the reaction MoF6* + Si* → MoF5* + SiF* on Si-terminated Mo5Si3(110) by harmonic transition-state theory on optB88-vdW//rev-vdW-DF2 (remark: the same calculation in rev-vdW-DF2 missed its lab check on barriers; the saddle is only one stage's, and another may be higher; DFT didn't follow the whole path) → 200 °C forward rate constant per site at unit coverages, log10(k/s⁻¹) 9.0, 300 °C forward rate constant per site at unit coverages, log10(k/s⁻¹) 9.7, 400 °C forward rate constant per site at unit coverages, log10(k/s⁻¹) 10.3, common logarithm of the rate constant of the back reaction in s⁻¹ per site, at 300 °C and unit coverages -5.4
amorphous indium gallium zinc oxide with an atomic ratio of In:Ga:Zn = 2:3:1, O atom (of a hydroxyl; neighbours Zn at 2.02 Å (which has 5 O), In at 2.29 Å (5 O), In at 2.34 Å (4 O); H at 0.985 Å; 0.99 Å from the defect) at interstitial H (charge -1; as a hydroxyl; nearest metals Zn at 2.4 Å, In at 2.5 Å, In at 2.5 Å, In at 2.6 Å and In at 2.9 Å) by HSE06 ΔSCF on r²SCAN geometries (remark: a learned potential made the glass; metals trap two of the electrons, and in HSE06 such forms are almost never as stable as charge +1; includes a lasting rearrangement of the glass; without the cell's charged background, about 0.2 eV higher per unit of positive charge) → ΔBE(O 1s) relative to the O mean in the defect-free film 0.31 eV
amorphous indium gallium zinc oxide with an atomic ratio of In:Ga:Zn = 1:1:4, metal with a share of the trapped electrons at an O vacancy holding one H (charge -1; with two electrons trapped on metals) by LAK on r²SCAN geometries (remark: such values missed their lab check; a learned potential made the glass; most sites may ionize in a larger cell; some sites include a lasting rearrangement of the glass; most sites are probably less stable than at charge +1) → absolute ⁶⁷Zn C_Q (mean of 10 sites where that metal is Zn) 26.8 MHz, lower end of the range of ⁶⁷Zn C_Q magnitudes across 10 sites occupied by zinc 12.3 MHz, largest absolute ⁶⁷Zn quadrupole coupling constant C_Q among 10 sites occupied by Zn 44.6 MHz, site-to-site variation in the absolute ⁶⁷Zn quadrupole coupling constant C_Q (1σ, 10 zinc sites) 13.2 MHz, size of the quadrupole coupling C_Q of ⁶⁷Zn (mean over the 3 sites where it's bonded to 2 O) 41.3 MHz, size of the quadrupole coupling C_Q of ⁶⁷Zn (mean over the 6 sites where it's bonded to 3 O) 21.1 MHz
m-HfO2(001) on a-SiO2, Si atom (bonded to 4 O at 1.59 to 1.69 Å; 5.5 Å from the defect's centre; 1.2 Å into the amorphous SiO2 from the interface) at interstitial H (charge +1; 0.4 Å into the amorphous SiO2 from the interface) in a stack by r²SCAN ΔSCF on HSE06 geometries (remark: atoms' shifts narrowly missed their lab check; one small model of the interface; the frozen core made Si's shifts 12% too large in test molecules) → Si 2p CLS vs. the same atom with the defect absent 0.24 eV
Ru(0001) with a quarter monolayer of atomic oxygen adsorbed at hcp hollows in a (2×2) arrangement, surface Ru atom (bonded to 9 Ru, and to O of the adsorbate; 1.2 Å below the adsorbate-free surface's top heavy atom) beside intact adsorbed MeOH, adsorbed at an areal density of 0.99/nm² by r²SCAN+rVV10 → minimum Ru–Ru bond length 2.57 Å, d_max(Ru–Ru) 2.72 Å, bond length between surface Ru and adsorbate O 2.22 Å
InAl7N8 (Cm, no. 8), boron replacing nitrogen (BN), ordered alloy, Wyckoff position 2a, coordinated by 4 Al at an average distance of 1.94 Å by r²SCAN with HSE06 band edges → zero-phonon transition energy for electron capture by the q = +1 defect 2.64 eV, E_rel (e⁻ capture at q = +1) 0.71 eV, ⟨ħω⟩ (e⁻ capture, initial q = +1) 63 meV, Huang–Rhys factor S (lower bound, electron capture, q = +1) 11.2, classical energy barrier to non-radiative electron capture by the defect in charge state +1 1.31 eV, luminescence band width at 300 K for capture of an electron by the defect with charge +1 0.54 eV
the reaction CHCHCHCHC* → CCHCHCHC* + H* on Ir(211) by rev-vdW-DF2 (remark: this method missed its lab check) → reaction barrier measured from the adsorbed reactant 0.38 eV
a-SiCN:H with 39 at.% H (modeled as Si36N22C28H54), reaction Si-C + HF → Si-F + H-C of one molecule with one Si-C bond, for one 1.89 Å bond chosen to give a low-energy product, with 1 H, 1 N and 2 C around the Si under attack and 1 H plus 3 Si around the leaving C, at 90°, 110° and 146° to the bond by r²SCAN on r²SCAN+rVV10 geometries (remark: barely checked against measurements; the glass is a bond-switching model; probably about 0.2 eV too low, to judge by coupled cluster on molecules) → saddle-point energy (isolated molecule + pristine glass taken as zero) 0.72 eV, reaction barrier measured from the molecule's most stable state beside the bond 0.98 eV
a 6-atom Fe cluster on monolayer WSe2, lowest heaped or upright form by r²SCAN+rVV10 → shortest intracluster Fe–Fe distance 2.29 Å, shortest bond length to surface Se 2.36 Å, Bader net charge on the supported cluster (positive = electron-deficient) 0.88 e, cluster-projected net spin moment, Hirshfeld scheme 18.1 μB, cluster/support interaction energy with the isolated cluster kept at its adsorbed geometry (positive for attraction) 2.14 eV
In-Zn-O in the amorphous phase (In:Zn at. ratio 1:3), O atom (neighbours Zn at 1.93 Å (which has 3 O), Zn at 2.02 Å (4 O), Zn at 2.05 Å (4 O), In at 2.09 Å (5 O); 2.41 Å from the defect) at interstitial H (charge 0; as H on metal; nearest metals Zn at 1.7 Å, Zn at 1.8 Å, Zn at 2.5 Å, Zn at 2.8 Å and Zn at 2.8 Å) by HSE06 on r²SCAN geometries (remark: a learned potential made the glass; the structure isn't a minimum in HSE06; this form is never the stable one in HSE06) → ¹⁷O isotropic hyperfine coupling constant -18.9 MHz, principal ¹⁷O hyperfine coupling constant of smallest magnitude -4.9 MHz, intermediate-magnitude principal value of the ¹⁷O hyperfine tensor -5.0 MHz, ¹⁷O HFC tensor principal value of greatest magnitude -46.9 MHz
In-Zn-O in the amorphous phase (In:Zn at. ratio 2:1), In atom (with a share of the trapped electrons; neighbours O at 2.10, 2.17, 2.20, 2.22 and 2.28 Å; nearest metal In at 2.94 Å; 3.91 Å from the defect) at interstitial H (charge -1; as a hydroxyl; nearest metals In at 2.6 Å, Zn at 2.7 Å, In at 2.7 Å, In at 2.7 Å and Zn at 2.8 Å) by LAK on r²SCAN geometries (remark: such values missed their lab check, which had only other elements; a learned potential made the glass; it may ionize in a larger cell; metals trap two of the electrons, and in HSE06 such forms are almost never as stable as charge +1; the sign means little, as η is near 1) → indium-115 quadrupolar coupling C_Q -150 MHz, asymmetry η_Q of the quadrupole coupling tensor 0.94
Ca/Si co-substituted wurtzite AlN with cation-site fractions of 8.33% Ca and 8.33% Si, (0001)-oriented film at -3% biaxial strain, single Al40Ca4Si4N48 special quasirandom structure by LDA (remark: not checked against measurements) → a 3.030 Å, cell parameter c 5.101 Å
*CHCHCCHC + *O → *CCHCCHC + *OH on Rh(111) by RPBE//rev-vdW-DF2 (remark: not checked against measurements) → reaction energy E_rxn, non-interacting separate adsorbates 0.64 eV
CH2CHCHCCH2(ads) → CH2CCHCCH2(ads) + H(ads) on NiSi(010) (Ni/Si termination, b < a < c) by RPBE//rev-vdW-DF2 (remark: not checked against measurements) → reaction energy E_rxn, non-interacting separate adsorbates 0.10 eV
the gas-phase dissociative ionization e⁻ + NbEtCl4 → NbCl4 + C2H5⁺ + 2 e⁻ by ωB97M-V//ωB97X-D3(BJ) (remark: not checked against measurements) → thermochemical onset at 0 K 9.47 eV
monoclinic HfO2 (P21/c), Ta migration by the interstitial mechanism, path: the lowest for long-range travel along one line, charge +2 by HSE06 (remark: a rival form or path lies close; not checked against measurements) → activation volume for migration (positive when the barrier increases with pressure) 1.0 Å³
amorphous Si3N4 with 4.3 NH2 and 4.3 NH per nm², reaction C6H4N3* + H* → benzotriazole at a full inhibitor layer of benzotriazole (bound by benzotriazole + NH2* → C6H4N3* + NH3; 3.4 per nm²), 1.16 nm² cell by transition-state theory on HSE06-D3(BJ)//r²SCAN+rVV10 (remark: r2SCAN+rVV10 missed its lab check on layers' densities and losses; its edge-sharing tetrahedra may be unusually reactive; one patch of a glass that a learned potential made; the loss may only thin the layer; the products lie above the transition state; the saddle may be that of another motion; the slab has a lower form) → lg(r_net / s⁻¹) per site, competing pathways excluded, T = 150 °C -30.2, lg(r_net / s⁻¹) per site, competing pathways excluded, T = 250 °C -21.1, lg(r_net / s⁻¹) per site, competing pathways excluded, T = 350 °C -15.0, lg(r_net / s⁻¹) per site, competing pathways excluded, T = 450 °C -10.7
V_OH defect (one H inside an O vacancy) in a-In-Ga-Zn-O with In:Ga:Zn = 1:3:6 by r2SCAN (remark: a learned potential made the glass; not checked against measurements; leaves out levels buried in the valence band; some of its traps are shallow in r2SCAN, and may ionise in a larger cell) → standard deviation among sites of the filled Kohn-Sham defect level, charge state -1 0.36 eV
otherwise H-covered Si(110), band of the Si-N stretch of NH2 bonded to Si (mixed with the motion of the slab's own bonds; one mode per cell) at the reacting site after the step NH3(g) → NH2* + H* (at two bonded surface atoms (bare Si and bare Si)), 1.3 nm² cell by r²SCAN+rVV10 (remark: the product may have lower forms) → ω_harm 823 1/cm, harmonic freq. (deuterated, H → D) 781 1/cm
peroxide O-O dimer (self-trapped holes, defect charge +2) in amorphous In-Ga-O (1:2 In:Ga), localized within a few Å of a VBM O site, initial d(O–In) = 2.02, 2.08, 2.12 Å, E_F = E_CBM, vs. the pristine film by r2SCAN (remark: a learned potential made the glass; not checked against measurements, and a related check on crystals missed; one site in one model) → energy required to form the defect in charge state +2 3.41 eV
low-density a-InGaZnO4 (ρ = 4.75 g/cm³), In atom (bonded to 5 O at 2.07 to 2.19 Å), melt-quench model no. 3, without defects by r2SCAN (remark: such values missed their lab check, which had only other elements; a learned potential made the glass) → indium-115 quadrupolar coupling C_Q 229 MHz, asymmetry η_Q of the quadrupole coupling tensor 0.89
gas-phase ion-pair formation e⁻ + c-C4F7 → c-C4F6⁺ + F⁻ + e⁻, parent molecule: heptafluorocyclobutyl radical by B2GP-PLYP-D3(BJ)//ωB97X-D3(BJ) (remark: not checked against measurements) → thermochemical onset at 0 K 9.90 eV
the gas-phase dissociative electron attachment e⁻ + WCl3Br2 → WCl3Br + Br⁻ by PBE0-D3(BJ)//ωB97X-D3(BJ) (remark: not checked against measurements) → thermochemical onset at 0 K -1.12 eV
non-crystalline Al2O3 with 7.2 surface OH groups per square nanometer, Mo(CO)6 adsorbed on a full inhibitor layer of isopropanol (bound by iPrOH + OH* → C3H7O* + H2O; 3.6 per nm²), 1.11 nm² supercell by transition-state theory on r²SCAN+rVV10 (remark: not checked against measurements; one patch of a glass that a learned potential made; the slab has a lower form; with estimated vibrations) → Arrhenius activation energy E_a,des for desorption of the intact molecule, T = 250 °C 0.39 eV, log10 of the prefactor of molecular desorption in s⁻¹ at 250 °C 16.4, log10 of the rate constant for non-dissociative desorption in s⁻¹ at 150 °C 11.7, log10 of the rate constant for non-dissociative desorption in s⁻¹ at 250 °C 12.6
amorphous In-Ga-Zn oxide (In:Ga:Zn = 1:2:1), mean spectrum of 32 random O atoms, defect-free, 1 eV broadening, energy scale calibrated to ZnO's measured peak by LAK with a full core hole on r²SCAN geometries (remark: not checked against measurements; a learned potential made the glass) → absorption cross-section at the only O K-edge peak 0.95 Mb
CH3NH2* → CH3* + NH2* on Mo(321) by RPBE//rev-vdW-DF2 → reaction barrier measured from the adsorbed reactant 1.27 eV, saddle-point energy with respect to the gaseous reactant 0.48 eV
oxidative attack of HO2⁻ on the Si–Si bond of the SiHF2–SiH3 cluster model of Si in water, 3 additional explicit water molecules, 1 M etchant, stepwise oxidation, alternative to the lowest pathway found by LC-ωPBE-D3(BJ)/SMD//B3LYP-D4 (remark: this method missed its lab check; rough, as a constrained structure stands in for a saddle) → Δ‡G at 25 °C (greatest increase from the reactants or any preceding local minimum) 76.7 kJ mol⁻¹
Br adsorbed on clean Al(111), coverage 10.9 nm⁻², removal of one surface atom as AlBr(g), 0.83 nm² surface cell by rev-vdW-DF2//r²SCAN+rVV10 (remark: not checked against measurements; a rebuilt layer, which a real surface needn't reach; an upper bound) → energy required for removal at the least strongly held site found, any ligands being taken from the surface 1.73 eV
Sc3OsC4 (Immm, no. 71), relaxed using the r2SCAN functional, a the shortest axis and c the longest by PBEsol → specific Sharvin conductance, (111) plane 0.472 ×10¹⁵ S/m²
purple plague (AuAl2) (Fm-3m), r2SCAN structure by LAK → specific Sharvin conductance, (001) plane 0.734 ×10¹⁵ S/m², specific Sharvin conductance, (110) plane 0.715 ×10¹⁵ S/m², specific Sharvin conductance, (111) plane 0.756 ×10¹⁵ S/m²
4-formula-unit SrTiO3 perovskite supercell with 1 Zr substituted for Ti, (001)-oriented film under +1% biaxial strain, space group P1, pseudocubic setting with a ≤ b by r²SCAN+rVV10 (remark: not checked against measurements; for one orientation of the dopants; omits the quantum motion that keeps real SrTiO3 non-polar; includes local shifts around the defects) → average Ti polar off-centering along a 0.087 Å, b component of the average Ti polar displacement 0.086 Å, mean Ti polar displacement along the c axis 0.070 Å
the reaction CH4* → CH3* + H* on Si-terminated tetragonal WSi2(112) by rev-vdW-DF2 (remark: this method missed its lab check) → reaction barrier measured from the adsorbed reactant 1.42 eV, saddle-point energy with respect to the gaseous reactant 1.28 eV